With r2SCAN ΔSCF on r2SCAN+rVV10 geometries, we obtain for a Si atom (in Cl5Si2; bonded to 2 Cl and Si, and to Ge of the surface) of reacted Si2Cl6 (split into Cl5Si2 (on Ge) and Cl (on Si)) on bare Si0.5Ge0.5(100), with buckled dimers (p(2×2)) (coverage 0.82 per nm²) (remark: its lab check passed, but had no case like this; one random arrangement of the alloy; other products may be lower) a core-level Si 2p3/2 binding energy (from the vacuum level of the adsorbate-free surface, calibrated to one measured line) of 106.68 eV, a core-level Si 2p3/2 binding-energy shift (relative to the substrate's own line) of 2.47 eV, an initial-state part of the Si 2p3/2 shift (relative to the substrate's own line) of 1.75 eV and a final-state (screening) part of the Si 2p3/2 shift (relative to the substrate's own line) of 0.72 eV. Calculations on a Si atom (bonded to 4 W of the surface) of reacted SiI4 (split into Si (on W) and 4 × I (on W)) on bare W(110) (coverage 0.88 per nm²) with r2SCAN ΔSCF on r2SCAN+rVV10 geometries (remark: its lab check passed, but had no case like this; other products may be lower) yield a core-level Si 2p3/2 binding energy (from the Fermi level, calibrated to one measured line) of 97.99 eV. Calculations on a surface Si atom (bonded to O and 2 C, and to O of the adsorbate; 1.8 Å below the adsorbate-free surface's top heavy atom) beside reacted O3 (turned into CH3O3 (with CH3 from the slab, on Si)) on OSiMe3- and OH-terminated amorphous SiO₂ (2.1 and 2.1 per nm², respectively) (coverage 0.69 × 10¹⁴ cm⁻²) with r2SCAN ΔSCF on r2SCAN+rVV10 geometries (remark: its lab check passed, but had no case like this; one small patch, and a learned potential made the glass; the surface is metastable, as it has a lower form; other products may be lower) yield a core-level Si 2p3/2 binding energy (from the vacuum level of the adsorbate-free surface, calibrated to one measured line) of 106.40 eV, a core-level Si 2p3/2 binding-energy shift (relative to the substrate's own line) of -1.99 eV, an initial-state part of the Si 2p3/2 shift (relative to the substrate's own line) of -1.72 eV and a final-state (screening) part of the Si 2p3/2 shift (relative to the substrate's own line) of -0.27 eV. With HSE06 ΔSCF on r2SCAN+rVV10 geometries, we obtain for a surface Si atom (bonded to H and 3 N; 0.2 Å below the adsorbate-free surface's top heavy atom; Si-N 1.64 to 1.79 Å; one of 2 alike) beside reacted trisilylamine (split into H6NSi3 (on N and Si) and 3 × H (on Si)) on bare (0001)-oriented β-Si₃N₄ surface (coverage 0.67 × 10¹⁴ cm⁻²) (remark: its lab check passed, but had no case like this; the surface is metastable, as it has a lower form; other products may be lower) a core-level Si 2p3/2 binding energy (from the vacuum level of the adsorbate-free surface, calibrated to one measured line) of 105.85 eV and a core-level Si 2p3/2 binding-energy shift (relative to the substrate's own line) of -0.96 eV. With HSE06 ΔSCF on r2SCAN+rVV10 geometries, we obtain for a surface Si atom (bonded to 3 Si, and to Cl of the adsorbate; 0.4 Å below the adsorbate-free surface's top heavy atom) beside reacted MoO2Cl2 (split into ClMoO2 (on Si) and Cl (on Si)) on clean (100) surface of silicon with p(2×2) ordering of buckled dimers (coverage 0.85 × 10¹⁴ cm⁻²) (remark: its lab check passed, but had no case like this; other products may be lower) a core-level Si 2p3/2 binding energy (from the vacuum level of the adsorbate-free surface, calibrated to one measured line) of 105.13 eV and a core-level Si 2p3/2 binding-energy shift (relative to the substrate's own line) of 0.84 eV.